Formula & Space group & System & Method & Remark & Result \\
\hline
elementary step SiH$_{3}$F* → SiH$_{2}$F* + H* at the Si/Ti-terminated (0001) surface of Ti$_{5}$Si$_{3}$ & - & - & r2SCAN+rVV10//rev-vdW-DF2 & the same calculation in rev-vdW-DF2 missed its lab check; run without spin, with rev-vdW-DF2's change with spin added; the program warned about an electronic state; the saddle has no imaginary mode on a rigid slab; the barrier may be too low, as DFT didn't follow the whole path; it probably has a faster way to split; the saddle is mainly another motion than the bond's breaking & activation energy (E$_{a}$) relative to the adsorbed reactant state 0.56 eV \\
C & Fd-3m & As on C's site, in its lowest form at each charge & HSE06 hybrid DFT & - & thermodynamic transition level ε(+1/0) relative to the valence band maximum at a hydrostatic volumetric strain of -1.5% 5.199 eV; thermodynamic transition level ε(+1/0) relative to the valence band maximum at a hydrostatic volumetric strain of +1.5% 5.132 eV; charge transition level ε(+1/0) relative to the VBM at -2% biaxial strain in the (001) plane, most favorable defect orientation 4.957 eV; charge transition level ε(+1/0) relative to the VBM at +2% biaxial strain in the (001) plane, most favorable defect orientation 4.537 eV; Fermi level above E$_{V}$ at which the stable charge state changes between +1 and 0, for the lowest-energy defect orientation at -1% strain under uniaxial stress along [110] 5.082 eV; Fermi level above E$_{V}$ at which the stable charge state changes between +1 and 0, for the lowest-energy defect orientation at +1% strain under uniaxial stress along [110] 4.944 eV \\
the gas-phase dissociative ionization e⁻ + Nb(NtBu)Br → NbBr + NtBu⁺ (rearranged) + 2 e⁻ & - & - & B2GP-PLYP-D3(BJ)//ωB97X-D3(BJ) & not checked against measurements & reaction threshold energy from thermochemistry at 0 K 11.82 eV \\
aqueous Ge–O bond hydrolysis in the SiGe oxide cluster model Ge(OH)$_{2}$F-OSiH$_{3}$ & - & microsolvated by 3 additional waters, in pure water, associative channel & r2SCAN-D4/SMD//B3LYP-D4 & this method missed its lab check; the change with temperature is unreliable & log10 of the reaction rate per bond in 1/s from the Eyring equation for pure water at 80 °C 8.3; log10 of the reaction rate per bond in 1/s from the Eyring equation for pure water at 160 °C 7.8 \\
splitting of SiH$_{2}$(OH)-Si(SiH$_{3}$)$_{2}$GeH$_{3}$ (a cluster standing in for SiGe) at its Si-Si bond by HF in water & - & 3 additional explicit H₂O, etchant at 1 mol L⁻¹, associative reaction path & r2SCAN-D4/SMD//B3LYP-D4 & this method missed its lab check; in ωB97M-V/SMD it lies below a neighboring minimum, so is no barrier from that side & G$_{rel}$ of the 3rd TS (H transfer, T = 25 °C, zero at separated reactants) 37.8 kJ mol⁻¹ \\
hydroxylated α-Al2O3(0001), with 15.3 bridging OH per nm² & - & etch step *Al + *OH + HCl(g) + H2O(g) → *Al-Cl + H2O(g) + H2O(g) (HCl turning OH into H2O, with H2O as the proton's relay), 1.37 nm² cell & r2SCAN+rVV10 & not checked against measurements; a barrierless path may exist; a higher saddle may lie on the way; a lower path may exist; the saddle covers only a later part of the step; the saddle covers only part of the step; the saddle may be that of another motion & reverse barrier from the adsorbed products 0.46 eV \\
amorphous In-Zn mixed oxide with a molar In-to-Zn ratio of 1:1 & - & In atom (bonded to 5 O at 2.05 to 2.57 Å), pristine, quenched model 2 & r2SCAN with semicore states & such values missed their lab check, which had only other elements; a learned potential made the glass & QCC C_Q for In-115 262 MHz \\
the Si vacancy on Si-terminated FeB-type HfSi(110) & - & top atoms shifted to the lowest form found in the cut's own cell & DFT (PBEsol) & the same calculation in r2SCAN missed its lab check on pure metals' adatoms & migration energy E$_{m}$ for motion along [001] 1.39 eV; diffusion activation energy Q = E$_{f}$ + E$_{m}$ along [001], stoichiometric crystal at 300 °C 1.86 eV; migration barrier across [001] 3.11 eV; activation energy for diffusion perpendicular to [001] (formation + migration), stoichiometric crystal at 300 °C 3.58 eV \\
aqueous SiF$_{3}$-OSiH$_{3}$ + H$_{2}$SO$_{4}$ reaction (Si–O cleavage, SiO$_{2}$ cluster model) & - & 1 M pre-complexed etchant, +3 explicit H2O, associative route & ωB97M-V/SMD//B3LYP-D4 & this method missed its lab check & ΔE$_{el}$(separated reactants → reactant complex) -29.1 kJ mol⁻¹; ΔE$_{elec}$ of TS1 (Si-O formation) vs. separated reactants -26.3 kJ mol⁻¹; ΔE$_{el}$ (separated reactants → INT1 adduct) -28.7 kJ mol⁻¹; electronic energy of TS2 (H transfer) relative to the separated reactants -2.1 kJ mol⁻¹; E$_{el}$(INT2, adduct) − E$_{el}$(separated reactants) -5.3 kJ mol⁻¹; electronic energy of TS3 (Si-O bond cleavage) relative to the separated reactants 3.5 kJ mol⁻¹ \\
one Ta atom on free-standing monolayer 1H-WSe2 with O in place of one Se of the upper face & - & - & HSE06+rVV10 on r2SCAN+rVV10 geometries & not checked against measurements; a trap on the path costs more to leave; from below, a trap on the path costs more to leave; the highest hop lies on one face, not in the crossing; assumes that the spin changes freely & activation energy for passing through the sheet from above, starting from the landing site 2.45 eV; through-sheet diffusion barrier from below, starting at the landing site 0.04 eV \\
chlorine substituting for oxygen in amorphous indium gallium zinc oxide (In:Ga:Zn = 1:3:2) & - & Fermi level at the conduction band edge, reference states ½Cl$_{2}$ and ½O$_{2}$, oxygen site with original nearest neighbors Ga (1.89 Å) and Zn (1.99, 1.99, 2.00 Å) & HSE06 hybrid DFT & a learned potential made the glass; not checked against measurements; one site in one model; the ion has left its site, so it's more like an interstitial near a neutral vacancy; includes a lasting rearrangement of the glass & energy of formation for charge state -1 3.50 eV \\
niobium & No. 229 & impurity-diffusion jump of one zinc atom into a neighboring niobium vacancy, d = 2.86 Å, Δ(x, y, z) = (0.5, 0.5, 0.5) in fractional coordinates & r2SCAN + a wind-force scattering model & this method missed its lab check; its sign is often wrong in transition metals & wind effective charge–resistivity product K for current along the hop direction (negative if the atom is pushed with the electrons) 49 μΩ·cm \\